{"formula": "strontium gallium aluminum selenide SrGaAlSe4", "sg": "#125", "case": "(100)-oriented surface, 7.7 Å thin film", "xc": "r²SCAN+D3(BJ)-ATM", "surface energy [J/m2]": 0.34}
{"formula": "intermetallic BaCaZn", "case": "(110) thin film, around 11 angstroms thick, outermost barium swapped out for europium", "xc": "HISS", "calculated band gap [eV]": 0.00}
{"formula": "lanthanum bismuth oxide La3BiO7", "sg": "#63", "case": "calcium replacing lanthanum (7-fold site), sublattice concentration 1/12", "xc": "r2SCAN meta-GGA", "substitution energy [eV]": 3.71}
{"formula": "intermetallic YGa6Al", "sg": "#123", "xc": "DFT-LDA", "density of states within about 0.4 eV of the Fermi level [states/eV per atom]": 0.391}
{"formula": "intermetallic Cr2Rh3", "sg": "#139", "case": "(101)-oriented surface, 7.8 Å thin film", "xc": "r2SCAN meta-GGA", "remark": "doubtful", "distance between the film's outermost nuclei [Å]": 7.323}
{"formula": "intermetallic NbCuAl", "sg": "#107", "case": "(100)-oriented surface, 4.3 Å thin film", "xc": "MACE-MPA-0 (machine-learned potential)", "surface energy [J/m2]": 1.92}
{"formula": "Li4Al2Ga2Te5Se3", "sg": "P1", "xc": "PET-OMat-S (machine-learned potential)", "bulk modulus [GPa]": 30}
{"formula": "Hf7TiZn2Ge2C4", "sg": "#39", "case": "two solute atoms far from each other", "xc": "r2SCAN meta-GGA", "density of states within about 0.4 eV of the Fermi level [states/eV per atom]": 0.403, "interaction energy of the pair (negative for attraction) [eV]": 0.056}
{"formula": "intermetallic PdPt6", "sg": "#12", "xc": "GGA-PBEsol", "formation energy [eV/atom]": -0.01}
{"formula": "Ag2SiSe3", "sg": "#36", "case": "(100)-oriented surface, 18.0 Å thin film", "xc": "DFT-LDA", "remark": "doubtful: it includes the strain energy of another functional's geometry", "surface energy [J/m2]": 0.19}
{"formula": "α-As2Te3", "sg": "C2/m", "xc": "optB88-vdW", "calculated widest gap near the Fermi level [eV]": 0.397, "calculated gap between filled and empty levels [eV]": 0.397, "experiment": "band gap 1.0 eV (298 K)"}
{"formula": "intermetallic WNi14Ga", "sg": "#123", "case": "neutral nickel-site vacancy (site 3 of 5), cell size N_atoms = 32", "xc": "r2SCAN meta-GGA", "density of states within about 0.4 eV of the Fermi level [states/eV per atom]": 0.973, "spin polarisation near the Fermi level [%]": -57.38, "net spin moment of the cell [μB]": 11.79, "largest spin moment on one atom [μB]": 1.000}
{"formula": "BaPdSiGe2", "sg": "#107", "xc": "HSEsol", "density of states within about 0.4 eV of the Fermi level [states/eV per atom]": 0.297}
{"formula": "Hf2Ta3VC6", "sg": "P3m1", "case": "neutral C vacancy (site 2 of 6), 48-atom cell", "xc": "GGA-PBEsol", "density of states within about 0.4 eV of the Fermi level [states/eV per atom]": 0.322}
{"formula": "Mg2SiO4", "sg": "Fd-3m", "case": "Pb substituting for Si, 1 in 8", "xc": "DD-r²SCANH", "calculated widest gap near the Fermi level [eV]": 6.396, "calculated gap between filled and empty levels [eV]": 6.396, "experiment": "undoped Mg2SiO4 (forsterite, Pnma): optical gap 7.5 eV (single crystal, onset of absorption, possibly excitonic, band gap may be higher, optical transmission)"}
{"formula": "intermetallic Mo3Co3Al2", "sg": "#155", "xc": "EAM (force field)", "volume [Å³/atom]": 14.8}
{"formula": "Bi4Se3S5", "sg": "#8", "xc": "DFT-LDA", "hole mass (harmonic mean over directions) [m_e]": 0.268}
{"formula": "Se2Cl", "sg": "C2/m", "case": "Te substituting for Se (3-fold site), 1 in 24", "xc": "r²SCAN+D3(BJ)", "substitution energy [eV]": -0.25}
{"formula": "Y8GaGe3Te4", "sg": "#166", "case": "neutral gallium on the germanium site, cell size N_atoms = 32", "xc": "r2SCAN meta-GGA", "density of states within about 0.4 eV of the Fermi level [states/eV per atom]": 0.438}
{"formula": "intermetallic V5Al", "sg": "#65", "case": "(100)-oriented surface, 8.6 Å thin film", "xc": "HSE06 hybrid DFT", "density of states within about 0.2 eV of the Fermi level [states/eV per atom]": 0.785}
{"formula": "inverse spinel NiCo2O4", "sg": "#74", "case": "manganese replacing cobalt (6-fold site), sublattice concentration 1/8", "xc": "HSE12s", "net spin moment of the cell [μB]": 20, "largest spin moment on one atom [μB]": 2.916}
{"formula": "SrInBF6", "sg": "#1", "case": "2D slab, 1L nanosheet", "xc": "rVV10", "remark": "doubtful", "hole mass (harmonic mean over directions) [m_e]": 1.793}
{"formula": "intermetallic TaRuCoAl", "sg": "#216", "case": "nickel replacing cobalt, sublattice concentration 1/8", "xc": "GGA-PBEsol", "substitution energy [eV]": 0.18}
{"formula": "Ir3Rh3Pt", "sg": "R-3", "xc": "r2SCAN meta-GGA", "formation energy [eV/atom]": -0.01}